First-principles data

Calculations on Y4Bi2Se9 in P-1, triclinic with r²SCAN+D3(BJ) yield an orientationally averaged effective hole mass (harmonic average) of 1.041 mₑ. Calculations on YCr2Si2 in I4/mmm, tetragonal with AM05 yield a volume of 16 Å3/atom. With r2SCAN meta-GGA, we obtain for Ca6CrSO7 in F-43m, cubic a total magnetic moment per atom of 0.1 μ_B/atom. Calculations on HfFe6Ge4Si2 in P6/mmm, hexagonal with PET-OMat-S (machine-learned potential) yield a G_H of 74.09 GPa, a Young's modulus E in the Hill approximation of 188.5 GPa, a ν_VRH of 0.272, a longitudinal wave velocity of the polycrystalline aggregate of 5.305 km/s, a S-wave velocity of the polycrystalline material of 2.969 km/s and a θ_D from elastic constants of 417.7 K. Calculations on Mg2PN3 in Cmc21 with DFT (PBEsol) yield a G_H of 87.39 GPa, a Young's modulus E in the Hill approximation of 221.1 GPa, a ν_VRH of 0.265, a longitudinal wave velocity of the polycrystalline aggregate of 9.369 km/s and a S-wave velocity of the polycrystalline material of 5.297 km/s. Calculations on Hf2TiBi in Cmcm, orthorhombic with PET-MAD-S 1.6 (machine-learned potential) (remark: without LO-TO splitting) yield a maximum zone-center phonon frequency (no LO-TO splitting) of 183 cm-1. With LAK, we obtain for FeAlSn in I4mm (remark: doubtful: the run may have ended in a false, metastable or unconverged electronic or spin state) a volume of 16 Å3/atom. With SevenNet-l3i5 (machine-learned potential), we obtain for Ba6Mo3O14 in P3 a frequency of the lowest Γ-point optical mode (negative values denote imaginary frequencies) of 48.49 cm-1. Calculations on Cd3Hg2S4Se in I-4m2 with Stillinger-Weber (force field) yield a volume of 26 Å3/atom. With r²SCAN50, we obtain for InN in P63/mmc a calculated minimum direct band gap of 2.930 eV. As measured, InN (P63mc) has a band gap of 0.67 eV (direct). Calculations on willemite-II Si3N4 (biaxially strained by +1% in the (001) plane) with r2SCAN meta-GGA yield a strain energy of 2.223 meV/atom and a mean in-plane stress σ_∥ (positive = tensile) of 4.027 GPa. With DFT (PBEsol), we obtain for NiPtF6 in R-3 a B_0 of 47 GPa. With PET-OMAD-S (machine-learned potential), we obtain for SnPbSe2 in P4/mmm, tetragonal a formation energy per atom of -0.5 eV/atom. Calculations on Pt2Ti3Al5 in P4/mmm, tetragonal with MACE-MPA-0 (machine-learned potential) yield a C44 of 97.38 GPa, a ν_VRH of 0.307, a longitudinal wave velocity of the polycrystalline aggregate of 5.743 km/s, a S-wave velocity of the polycrystalline material of 3.032 km/s and a θ_D from elastic constants of 404.9 K. With r2SCAN meta-GGA, we obtain for MgCdHg2Se4 in P-1 (+2.4% biaxial strain in the (010) plane) a calculated band gap of 1.6 eV. With r2SCAN meta-GGA, we obtain for Co2N in Pbcn, orthorhombic a B_0 of 290 GPa. Calculations on LaHI2 in P63/mmc, hexagonal with rev-vdW-DF2 yield a formation energy per atom of -1.6 eV/atom. Calculations on CsSrSb in P63/mmc, hexagonal with HSE12 yield a calculated minimum direct band gap of 1.665 eV and an orientationally averaged effective hole mass (harmonic average) of 0.180 mₑ. With DFT-LDA, we obtain for AgNCO in Cmcm, orthorhombic (under 8 GPa pressure) an orientationally averaged effective hole mass (harmonic average) of 0.699 mₑ. Calculations on In2Ga3P5 in Cm, monoclinic ([010] axis strained uniaxially by +2.4%) with HSE06 hybrid DFT yield a volume of 23 Å3/atom. Calculations on Cr3C2 in Cmcm, orthorhombic ([010] axis strained uniaxially by +2.4%) with DFT-LDA yield a density of states within about 0.2 eV of the Fermi energy of 0.700 states/eV per atom. With HSE06 hybrid DFT, we obtain for cubic Bi2Sn2O7 an absorption edge at α = 10 μm⁻¹ of 4.724 eV, a power reflection coefficient at 589 nm of 15.31 %, an index of refraction n for 589 nm light of 2.286, an optical extinction coefficient at a wavelength of 589 nm of 0.000, an index of refraction n for 193 nm light of 2.755 and an optical extinction coefficient at a wavelength of 193 nm of 1.427. Calculations on CoNi in C2/m, monoclinic with optB86b-vdW yield a total magnetic moment per atom of 1.2 μ_B/atom. Experimentally, CoNi (Fm-3m) has a saturation moment per atom of 1.2 μB (extrapolated to 0 K and infinite field, magnetic induction). With r²SCAN+rVV10+SOC, we obtain for CrFCl2 in Immm, orthorhombic a maximum atom-resolved spin moment of 2.905 Bohr magnetons and a largest absolute orbital contribution to an atom's magnetic moment of 0.022 Bohr magnetons. Calculations on Mg2AlBiO6 in R3 (+1.6% biaxial strain in the (0001) plane, other dimensions held) with HSE06 hybrid DFT (remark: doubtful) yield an orientationally averaged effective hole mass (harmonic average) of 1.896 mₑ. Calculations on Ca2IrInO6 in C2/m, monoclinic with WC yield a density of states within about 0.2 eV of the Fermi energy of 0.489 states/eV per atom, a spin polarization around the Fermi energy of -72.24 % and a maximum atom-resolved spin moment of 1.070 Bohr magnetons. Calculations on Ga7AlSe5S3 in P3m1 (at 1 GPa) with r2SCAN meta-GGA yield a calculated minimum direct band gap of 1.781 eV. With PET-OMAD-S (machine-learned potential), we obtain for Y4Sb3S in Pmm2 a volume of 27 Å3/atom. Calculations on Hg3BeS2Se2 in Cmm2, orthorhombic with revM11 yield a calculated band gap of 5.6 eV. Calculations on WAs2 in C2/m, monoclinic (biaxially strained by -1.2% in the (100) plane) with PET-MAD-S 1.6 (machine-learned potential) yield a volume of 17 Å3/atom. With r2SCAN meta-GGA, we obtain for Rb2PbSe2 in Ibam (on the lattice of Rb2PbTe2) an orientationally averaged effective hole mass (harmonic average) of 2.798 mₑ. Calculations on beta1-Cu3Al in Fm-3m, cubic (biaxially strained by -1.5% in the (110) plane) with DFT-LDA yield a density of states within about 0.2 eV of the Fermi energy of 0.260 states/eV per atom and a Fermi velocity averaged over the Fermi surface of 11.92 10⁵ m/s.